Computed values

formula	system	method	remark	result
(0001) surface of fluorinated α-Al2O3, 10.2 F atoms/nm²	ligand transfer F* + B(CH3)3 → CH3* + BF(CH3)2, which hands CH3 to a top Al atom (originally bonded to 2 O and 2 F), periodic surface cell, 1.37 nm² in area	HSE06-D3(BJ)//r2SCAN+rVV10	r2SCAN+rVV10 missed its lab check on barriers; the starting site has a lower form	activation barrier (from the adsorbed state) 0.35 eV; transition-state energy (relative to the separated reactants) 0.01 eV; reverse barrier (from the adsorbed products) 0.22 eV
amorphous SiBCN with 8 at.% H (Si28B24N54C8H10 model)	reaction Si-N + HBr → Si-Br + H-N of one molecule with one Si-N bond, for the bond with the lowest-energy transition state found	rev-vdW-DF2 on r2SCAN+rVV10 geometries	barely checked against measurements; the glass is a bond-switching model; this glass's gap and easiest reactions may be those of defects; probably about 0.2 eV too low, to judge by coupled cluster on molecules; the molecule may have easier ways to react; the attacked bond doesn't fully break	activation barrier (from the molecule's lowest state beside the bond) 0.20 eV